rhombohedral KMnBr₆ (R3̄) was studied in DFT-r2SCAN, where its formation energy equals -1.01 eV atom⁻¹. tetragonal YCu₂Sc₂Te₂O₄ (I4/mmm) (constrained to the YCu₂Bi₂Te₂O₄ lattice) was studied in HSE06+D3(BJ), where its calculated energy band gap equals 0.00 eV. Within DFT-PBEsol, monoclinic SrP₃ (C2/m) (under 3 GPa) is found to have a power reflection coefficient at 589 nm of 40.87 %, a RI at 589 nm of 4.196, an optical constant k at λ = 589 nm of 1.177, a RI at 193 nm of 1.798 and an optical constant k at λ = 193 nm of 2.496. Within DFT-HSE06, cubic MoMnFeAl (F4̄3m) is found to have a DOS within ~0.2 eV of E_F of 0.046 states/eV per atom. monoclinic W₂RhNi₈ (C2/m) was studied in v2-sregTM, where its calculated energy band gap equals 0.00 eV. Within DFT-r2SCAN, cubic SiN₂ (Pa3̄) (under biaxial strain of -2.4% in the (001) plane) is found to have an average volume per atom of 7.0 Å^3/atom. As measured, Ni3Al (Pm-3m) has a Debye temperature of 438 K (from elastic constants, Leibfried method). orthorhombic trinickel aluminide (Ni₃Al) (Cmmm) was studied in BEEF-vdW, where its v_t (polycrystal) equals 2.873 km/s and its Debye temperature from elastic wave velocities equals 425.3 K. Within HSEsol, Al2Si2O7 (Fd-3m) (on the lattice of Sc2Si2O7) is found to have a calculated energy band gap of 4.35 eV. cubic Ta₂Co₆B (Fm3̄m) (NM calculation) was studied in DFT (LDA), where its average volume per atom equals 10.7 Å^3/atom. Within OFR2, cubic Cr₃Ru (Pm3̄n) (constrained to the Cr₃Co lattice) is found to have a DOS within ~0.2 eV of E_F of 1.236 states/eV per atom and a largest local magnetic moment (spin contribution) of 0.000 μ_B. Within DFT-PBEsol, Sr3NiN2O (P4/mmm) (-0.75% biaxial strain in the (001) plane) (remark: doubtful: the gap is so narrow that the bands may be inverted) is found to have an orientationally averaged effective hole mass (harmonic average) of 0.815 m₀. rhombohedral RuNi₃GeSi₃ (R3) was studied in DFT (LDA) (remark: doubtful: it includes the strain energy of another functional's geometry), where its formation energy equals -0.52 eV atom⁻¹. tetragonal LaIr₂Sn₂ (I4/mmm) was studied in SOGGA, where its formation energy equals -0.52 eV atom⁻¹. Within DFT-PBEsol, cubic Zn₄P (Pm3̄m) is found to have an average volume per atom of 19.9 Å^3/atom. Within DFT (LDA), orthorhombic Cr₂Zn₂CoNi (Amm2) is found to have a DOS within ~0.2 eV of E_F of 0.513 states/eV per atom. hexagonal Li₂Ba₂PBi (P6̄m2) was studied in DFT-PBEsol, where its C13 equals 21.53 GPa, its C33 equals 50.57 GPa, its C44 equals 28.22 GPa, its Voigt-Reuss-Hill Poisson ratio ν_VRH equals 0.212, its v_L (polycrystal) equals 3.647 km/s and its v_t (polycrystal) equals 2.205 km/s. BiS (C2/m) (at 3 GPa) was studied in BEEF-vdW, where its DOS within ~0.4 eV of E_F equals 0.392 states/eV per atom. monoclinic HfTiZr₂O₂ (Cm) was studied in DFT (LDA) (remark: doubtful: it includes the strain energy of another functional's geometry), where its formation energy equals -2.05 eV atom⁻¹. Within PBEsol+D3(BJ), orthorhombic KAgO₂ (Pmmm) is found to have a conduction-band effective mass of 0.73 m₀. Within BLYP, rhombohedral NiB₂SiO₆ (R3̄) (remark: doubtful: it includes the strain energy of another functional's geometry) is found to have a formation energy of -2.09 eV atom⁻¹. rhombohedral B₅P₂Bi₂Sb (R3m) (under biaxial strain of -3.6% in the (112̄0) plane) was studied in DFT-PBEsol, where its average volume per atom equals 15.3 Å^3/atom. tetragonal RuSn₂ (I4/mcm) was studied in DFT-PBEsol, where its DOS within ~0.2 eV of E_F equals 0.658 states/eV per atom. Within DFT-PBEsol, orthorhombic Ag₂CaSiS₄ (Pmn2₁) is found to have an orientationally averaged effective hole mass (harmonic average) of 1.651 m₀. Within DFT-r2SCAN, monoclinic Sc₆As₃Sb₂Bi (C2/m) is found to have a unit cell dimension a of 17.67 angstrom, a b-axis lattice constant of 4.007 angstrom, a c of 8.119 angstrom, a density ρ of 5.650 g/cm^3, a mean nearest-neighbour (NN) spacing of 2.799 angstrom and a conventional unit cell angle β of 104.4 degrees. Within DFT-PBEsol, monoclinic Cu₂InSeS₂ (Cc) is found to have a DOS within ~0.4 eV of E_F of 0.453 states/eV per atom. Within optPBE-vdW, SrZnBiH (P3m1) is found to have a formation energy of -0.54 eV atom⁻¹. HfZr2S5Te (P1) (+1% biaxial strain in the (001) plane) was studied in rev-vdW-DF2, where its orientationally averaged effective hole mass (harmonic average) equals 0.711 m₀, its energy relative to the unstrained structure equals 1.910 meV per atom and its average in-plane normal stress (+ tensile, − compressive) equals 1.337 GPa. Within r2SCAN+rVV10, trigonal Sn₃SSe₂Te₃ (P3m1) (constrained to the Pt₃SSe₂Te₃ lattice) is found to have a mean nearest-neighbour (NN) spacing of 2.720 angstrom and a Sn-site bond length averaged over the 6 nearest neighbours of 2.751 angstrom. Cd3Zn3S2Se4 (P3m1) was studied in SevenNet-0 (machine-learned potential), where its formation energy equals -0.66 eV atom⁻¹. tetragonal TiAu₂ (I4/mmm) (under biaxial strain of +1.5% in the (110) plane) was studied in SOGGA, where its DOS within ~0.2 eV of E_F equals 0.616 states/eV per atom, its average band velocity magnitude at E_F equals 2.143 10⁵ m/s, its near-E_F spin polarization equals 30.56 %, its largest local magnetic moment (spin contribution) equals 0.246 μ_B, its energy relative to the unstrained structure equals 8.354 meV per atom and its average in-plane normal stress (+ tensile, − compressive) equals 5.463 GPa. monoclinic Sc₄As₂Se₃ (C2/m) was studied in DFT-HSE06, where its density ρ equals 4.510 g/cm^3, its mean nearest-neighbour (NN) spacing equals 2.629 angstrom, its unit cell dimension a equals 12.84 angstrom, its b-axis lattice constant equals 3.895 angstrom, its c equals 9.685 angstrom and its conventional unit cell angle β equals 120.5 degrees. Within MN12-L, AlN (Fm-3m) (-0.75% uniaxial strain along [001]) is found to have an orientationally averaged effective hole mass (harmonic average) of 0.677 m₀.